First-principles data

With r2SCAN+rVV10, we obtain for a neutral Te atom on Sb's site in clean (110) surface of AlSb (A = 1.61 nm² per surface cell) (remark: the reference's carrier lies at the surface, so it depends on that one's depth) a mean Te–host bond length ⟨d⟩ at a site in the outermost atomic layer of 2.70 angstrom, a ⟨d(Te–host)⟩ for Te in atomic layer 2 of 2.74 angstrom, an average bond length between Te in the third atomic layer and its host neighbors of 2.77 angstrom, a mean length of the Te atom's bonds to the host in the fourth atomic layer of 2.76 angstrom and an average bond length between a Te atom in the sixth atomic layer and its host neighbors of 2.75 angstrom.
Calculations on V-doped 3C-SiC (F-43m) with 6.25% of the Si sites substituted (3.0×10²¹ cm⁻³) (periodically repeated neutral impurity with -42m point symmetry, at the pure host's r2SCAN lattice constants, SOC not included) with TASK on r2SCAN geometries (remark: not checked against measurements; another form is close in energy, and other methods may prefer it) yield a mean position of the second-lowest majority-spin-channel V-d state in the conduction band with respect to the valence-band top of 4.33 eV, a lower edge of the second-lowest majority-spin V d resonance in the conduction band relative to the valence band maximum of 3.99 eV, a top of the second-lowest majority-spin V d level in the conduction band above the valence band edge of 4.84 eV, a filling fraction of the second-lowest V d level in the conduction band for the majority spin of 0.0 % and a V site projection of the second-lowest spin-majority V d-derived conduction-band state of 47 %.
With DFT-r2SCAN, we obtain for H interstitial in amorphous In-Sn-Zn-O (In:Sn:Zn = 3:1:2) (145-atom model no. 6, EF = E_CBM, chemical potential from ½H₂) (remark: a learned potential made the glass; the activation energy is too high, to judge by measurements on In-Ga-Zn oxides) a formation energy of the most stable site plus percolation barrier for migration, charge +1 of -0.20 eV.
With HSE06 at r2SCAN's lattice, we obtain for antisite P on the In sublattice complexed with H in an interstitial position in zinc-blende InP (+1 charge state, C_3v configuration) (remark: further local modes may be missing) a length of the H–P bond at the defect center in a supercell of 64 lattice sites with single-k-point sampling of 1.427 angstrom and a mean P–P distance (defect P to 3 neighbours, 64-site cell, 1 k-point) of 2.273 angstrom.
Calculations on an individual copper atom adsorbed on the (111) surface of platinum under an equibiaxial compressive strain of 3% with RPBE (remark: not checked against measurements) yield an adatom migration barrier for hopping in the most favourable direction of 0.139 eV.
With rev-vdW-DF2, we obtain for the reaction Mo(CO)3* → Mo(CO)2* + CO* on Si-terminated Mo5Si3(110) (remark: this method missed its lab check; the saddle has no imaginary mode on a rigid slab; the barrier may be too low, as DFT didn't follow the whole path) an energy barrier for the surface reaction from the adsorbed initial state of 1.67 eV.
With DFT-r2SCAN, we obtain for WC [P6̄m2, no. 187] (WC prototype, tensile loading in the [21̄1̄0] direction at fixed hydrostatic pressure P = 8 GPa, other stresses relaxed, stress and strain referenced to equilibrium at P) a d(W–C) of the most stretched bond at tensile strain ε = 0% of 2.186 angstrom, a d(W–C) of the most stretched bond at tensile strain ε = 1% of 2.191 angstrom, a d(W–C) of the most stretched bond at tensile strain ε = 2.5% of 2.200 angstrom, a d(W–C) of the most stretched bond at tensile strain ε = 5% of 2.216 angstrom, a d(W–C) of the most stretched bond at tensile strain ε = 7.5% of 2.234 angstrom and a d(W–C) of the most stretched bond at tensile strain ε = 10% of 2.252 angstrom.
With DFT-r2SCAN, we obtain for θ-CuAl₂(001) (Al-terminated)/α-quartz SiO₂(0001) (O-terminated) CSL interface with W in place of Al (1 solute per 1.08 nm², 3:5 surface unit cell match, twist angle 15°, SiO₂ strain 3.5% and -0.4%) (remark: not checked against measurements; an idealized interface, with no sites tried inside the SiO2; the partner has distorted) a ΔE_seg for the lowest-energy segregation site, bulk CuAl₂ substitutional reference (negative = attractive) of -0.13 eV.
With PBEsol ΔSCF on HSE06 geometries, we obtain for an Al atom (bonded to 3 O at 1.67 to 1.78 Å and 1 F at 1.76 Å; bonded to the added F; 1.2 Å into the amorphous Al2O3 from the interface) at an O vacancy with added 2 F (charge 0; 1.8 Å into the amorphous Al2O3 from the interface) in a stack of amorphous Al₂O₃/amorphous SiO₂ heterostructure (remark: atoms' shifts narrowly missed their lab check; one small model of the interface; includes a wider rearrangement of the stack; the frozen core made Al's shifts 12% off in test molecules) an Al 2p core-level shift (CLS) referenced to the same atom in the defect-free cell of 0.55 eV, an initial-state contribution to the Al 2p core-level shift relative to the same atom without the defect of 0.41 eV and a screening part of the defect-induced Al 2p core-level shift (same atom, with vs. without the defect) of 0.14 eV.
Calculations on a Ga atom (bonded to 4 O; 3.84 Å from the defect) at an O vacancy holding one H (charge +1; as H on metal; the missing O was bonded to 1 In and 2 Ga; nearest metals Ga at 1.8 Å, Ga at 1.9 Å, In at 2.1 Å, Ga at 3.0 Å and Ga at 3.3 Å) in amorphous In-Ga oxide (In:Ga = 1:2) with DFT-r2SCAN (remark: not checked against measurements; a learned potential made the glass; without the cell's charged background, about 0.2 eV higher per unit of positive charge; with the core hole its sign may differ) yield an initial-state Ga 1s core-level shift (CLS) from the mean Ga binding energy in the defect-free film of 0.30 eV and a ΔEB(Ga 1s, initial state) with respect to the same site in the defect-free cell of 0.17 eV.
With DFT-HSE06, we obtain for missing N atom near the interface of amorphous Al₂O₃ with amorphous Si₃N₄ (within a-Si₃N₄, 3.1 Å beyond interface 2, first shell of 3 Si) (remark: one site in one model) a total spin magnetization in charge state -1 of 0.00 μ_B and a minimum Si–Si distance across the vacancy (q = -1) of 2.41 angstrom.
Calculations on the gas-phase abstraction Ti(N(CH3)2)2Cl2 + CH3 → Ti(CH3NCH2)(N(CH3)2)Cl2 + CH4 with ωB97M-V//ωB97X-D3(BJ) (remark: this method missed its lab check on activation energies) yield an activation enthalpy at 298 K relative to the separated reactants on the doublet surface of 34.0 kJ/mol.